Crystal  Symmetry  System  Method  Remark  Result
dissociation of adsorbed Al(CH3)2Br into Al(CH3)2* and Br* on Al-terminated Al3Ti(110)  -  -  optB88-vdW//rev-vdW-DF2  the same calculation in rev-vdW-DF2 missed its lab check; an adsorbate has partly split; only an estimate, as no saddle converged; the top lies below the separated reactants or products  activation barrier from the adsorbed reactant -0.06 eV
beta-gallium oxide  C2/m, monoclinic  Zn_Ga, tetrahedral Ga site, charge -1, no free-carrier scattering, 1e20 defects/cm³  HSE06 (partly with r2SCAN force constants) + T-matrix and Boltzmann transport  the same calculation in r2SCAN missed its lab check on dopants that give free carriers; the defect's scattering is probably a little low; the longest shear waves are probably too slow  mean phonon-defect scattering rate from the force-constant change alone (1 THz) 0.086 ns⁻¹